Ag8BiTe6 [R-3] was studied in r2SCAN+rVV10, where its nearest neighbours (Ag–Te) equals 2.77 Å and its nearest neighbours (Bi–Te) equals 3.14 Å.
Within r2SCAN+U, FrCr(CO3)2 [R-3] is found to have a nearest neighbours (C–O) of 1.28 Å, a nearest neighbours (Cr–O) of 1.99 Å and a nearest neighbours (Fr–O) of 3.10 Å.
Within r2SCAN, NbNi2V [P4/mmm] is found to have a nearest neighbours (V–Ni) of 2.55 Å and a nearest neighbours (Nb–Nb) of 2.63 Å.
KTl2NpBr6 [P21/c] was studied in r2SCAN+U, where its nearest neighbours (Np–Br) equals 2.91 Å, its nearest neighbours (K–Br) equals 3.23 Å and its nearest neighbours (Tl–Br) equals 3.28 Å.
Sb2XeF12 [P21] was studied in r2SCAN+rVV10, where its nearest neighbours (Sb–F) equals 1.86 Å and its nearest neighbours (Xe–F) equals 1.90 Å.
Within r2SCAN+rVV10, F6InScSn [P3m1] is found to have a nearest neighbours (Sc–F) of 1.97 Å, a nearest neighbours (Sn–F) of 2.14 Å and a nearest neighbours (In–F) of 2.41 Å.
Within r2SCAN, BaCoP [Cmce] is found to have a nearest neighbours (Co–P) of 2.17 Å and a nearest neighbours (Ba–P) of 3.29 Å.
Within r2SCAN, Ga8SnZn2 [Cmmm] is found to have a nearest neighbours (Ga–Ga) of 2.57 Å, a nearest neighbours (Zn–Ga) of 2.61 Å and a nearest neighbours (Ga–Sn) of 2.95 Å.
BiCu2KS3 [P-1] was studied in r2SCAN, where its nearest neighbours (Cu–S) equals 2.25 Å, its nearest neighbours (Bi–S) equals 2.58 Å and its nearest neighbours (K–S) equals 3.17 Å.
Br7CrTl4 [C2/m] was studied in r2SCAN+U+rVV10, where its nearest neighbours (Cr–Br) equals 2.52 Å and its nearest neighbours (Tl–Br) equals 2.96 Å.
Within r2SCAN, AgIn12Sr4 [Im-3m] is found to have a nearest neighbours (Ag–In) of 2.88 Å, a nearest neighbours (In–In) of 3.17 Å and a nearest neighbours (Sr–In) of 3.46 Å.
Within r2SCAN+U, CsGeI6Np [C2] is found to have a nearest neighbours (Ge–I) of 3.01 Å, a nearest neighbours (Np–I) of 3.13 Å and a nearest neighbours (Cs–I) of 3.87 Å.
Within r2SCAN, FeGe3La [Cmmm] is found to have a nearest neighbours (Fe–Ge) of 2.37 Å and a nearest neighbours (La–Ge) of 3.21 Å.
CeN5Pa4 [R-3m] was studied in r2SCAN, where its nearest neighbours (Pa–N) equals 2.42 Å and its nearest neighbours (Ce–N) equals 2.57 Å.
BrSbSr [P2_1/m] was studied in r2SCAN+rVV10, where its nearest neighbours (Sb–Sb) equals 2.93 Å and its nearest neighbours (Sr–Br) equals 3.22 Å.
Within r2SCAN, BiCrS2 [P2/c] is found to have a nearest neighbours (Cr–S) of 2.40 Å and a nearest neighbours (Bi–S) of 2.81 Å.